1. ZrSiC2 (P63mc), (11-20) facet, 8.3 Å thick film: SevenNet-l3i5 (machine-learned potential) surface energy 0.7 J m⁻²
2. α-lithia, (111) facet, 8.0 Å thick film: DFT-PBEsol (remark: doubtful: it includes the strain energy of another functional's geometry) surface energy 0.6 J m⁻²
3. In2GaAs2Sb (Imm2), (010) facet, 12.9 Å thick film: DFT-r2SCAN surface energy 0.6 J m⁻²
4. ordered Mg0.75Zn0.25O (R-3m), (11-20) facet, 4.5 Å thick film: vdW-DF-C09 (remark: doubtful: it includes the strain energy of another functional's geometry) surface energy 2.6 J m⁻²
5. VFeB2 (Amm2), (010) facet, 4.5 Å thick film: SevenNet-0 (machine-learned potential) surface energy 3.2 J m⁻²
6. ordered Hf0.5Ti0.5O2 (I-4m2), (100) facet, 7.7 Å thick film: DFT (LDA) surface energy 0.9 J m⁻²
7. Fe2PtPd (P4/mmm), (110) facet, 3.8 Å thick film: DFT-PBE surface energy 1.9 J m⁻²
8. TaSi2 (tantalum disilicide) (I4/mmm), (001) facet, 16.3 Å thick film: DFT-r2SCAN (remark: doubtful: it includes the strain energy of another functional's geometry) surface energy 1.9 J m⁻²
9. ordered In0.75Al0.25N (P3m1), (11-20) facet, 8.6 Å thick film: DFT-PBEsol surface energy 1.4 J m⁻²
10. SnPb2SeTe2 (P-3m1), (11-20) facet, 6.6 Å thick film: MACE-MPA-0 (machine-learned potential) surface energy 0.4 J m⁻²
11. V2WC3 (P-62c), (10-10) surface, 12.8 Å film: PET-MAD-S 1.6 (machine-learned potential) surface energy 3.6 J m⁻²
12. ordered Mg0.8Zn0.2O (Immm), (001) facet, 22.4 Å thick film: MACE-MPA-0 (machine-learned potential) surface energy 2.0 J m⁻²
13. ordered Sc0.5Al0.5N (C2/m), (010) facet, 7.6 Å thick film: LAK (remark: doubtful: it includes the strain energy of another functional's geometry) surface energy 2.9 J m⁻²
14. Re2Ni4GaAl (C2/m), (100) facet, 3.5 Å thick film: DFT-r2SCAN (remark: doubtful: it includes the strain energy of another functional's geometry) surface energy 2.4 J m⁻²
15. HfWCo2Si2 (Pmc21), (010) facet, 14.1 Å thick film: DFT-PBE surface energy 2.7 J m⁻²
16. Ga2S2Te (I41md), (100) facet, 14.5 Å thick film: PET-MAD-S 1.6 (machine-learned potential) surface energy 0.6 J m⁻²
17. ordered Cd0.5Hg0.5Se (Pmn21), (100) facet, 11.0 Å thick film: PET-MAD-S 1.6 (machine-learned potential) surface energy 0.3 J m⁻²
18. PtNiGe2 (Pmn21), (100) surface, 5.4 Å film: PET-OMat-S (machine-learned potential) surface energy 1.1 J m⁻²
19. Ta2Co (I4/mcm), (101) facet, 5.8 Å thick film: DFT-PBE surface energy 2.8 J m⁻²
20. InGaBi2 (P3m1), (11-20) surface, 4.6 Å film: DFT-PBE (remark: doubtful: it includes the strain energy of another functional's geometry) surface energy 0.2 J m⁻²
21. ZnSnCTe (R3m), (11-20) facet, 5.7 Å thick film: revPBE (remark: doubtful: it includes the strain energy of another functional's geometry) surface energy 0.2 J m⁻²
22. YFe2B2 (I4/mmm), (100) facet, 5.4 Å thick film: DFT-PBE surface energy 2.6 J m⁻²
23. R-niobia, (100) facet, 6.5 Å thick film: DFT-PBEsol (remark: doubtful: it includes the strain energy of another functional's geometry) surface energy 0.8 J m⁻²
24. Ni3Fe (Pmmn), (100) facet, 8.1 Å thick film: DFT-PBE surface energy 2.0 J m⁻²
25. YSc3InN5 (I4mm), (110) facet, 4.6 Å thick film: DFT-r2SCAN surface energy 1.1 J m⁻²
26. zinc-blende indium(III) phosphide (F-43m), (110) facet, 4.2 Å thick film: PET-MAD-S 1.6 (machine-learned potential) surface energy 0.6 J m⁻² [lab value: surface energy = 0.86 J/m² ((110) face, fracture surface energy)]
27. NiRhCuAl (Pmm2), (110) facet, 8.6 Å thick film: DFT-PBE (remark: doubtful: it includes the strain energy of another functional's geometry) surface energy 1.3 J m⁻²
28. Co2PBr (P-6m2), (11-20) facet, 6.4 Å thick film: DFT-PBEsol surface energy 0.8 J m⁻²
29. TiWNi4 (C2/m), (100) facet, 3.9 Å thick film: DFT-PBE surface energy 2.4 J m⁻²
30. Hf2V2CN3 (C2/m), (010) facet, 6.1 Å thick film: PET-MAD-S 1.6 (machine-learned potential) surface energy 2.7 J m⁻²
31. gamma-TiCu, (001) facet, 5.8 Å thick film: DFT-PBE (remark: doubtful: it includes the strain energy of another functional's geometry) surface energy 2.6 J m⁻²
32. RbMnTe2 (I-4m2), (100) facet, 6.5 Å thick film: DFT-PBEsol surface energy 0.4 J m⁻²